DFT results

At the PET-MAD corrected by r2SCAN level, LiGaSi2O6 (Ibam) (temperature: 1200) shows a mean linear thermal expansion from 300 K to 1200 K in dynamics under a potential corrected by DFT of 2.6 10⁻⁶/K, a largest less least expansion among the cell's axes, from 300 K to 1200 K, in dynamics under a potential corrected by DFT of 5.5 10⁻⁶/K and a size of the mean linear thermal expansion from 300 to 1200 K of 2.6 10⁻⁶/K.

At the PET-OMat corrected by r2SCAN, by classical dynamics level, NdVO4 (I41/amd) (temperature: 1200) shows a mean linear thermal expansion from 300 K to 1200 K in dynamics under a potential corrected by DFT of 5.6 10⁻⁶/K.

According to PET-OMat corrected by r2SCAN, by classical dynamics, TbCuO2 (R-3m) (temperature: 1200) has a mean linear thermal expansion from 300 K to 1200 K in dynamics under a potential corrected by DFT of 5.3 10⁻⁶/K.

According to PET-MAD corrected by r2SCAN, SrBeSiO4 (P63) (temperature: 1200) has a mean linear thermal expansion from 300 K to 1200 K in dynamics under a potential corrected by DFT of 12.4 10⁻⁶/K and a size of the mean linear thermal expansion from 300 to 1200 K of 12.4 10⁻⁶/K.

According to PET-MAD corrected by r2SCAN, by classical dynamics, AlPaO4 (I41/amd) (temperature: 1200) has a mean linear thermal expansion from 300 K to 1200 K in dynamics under a potential corrected by DFT of 5.5 10⁻⁶/K.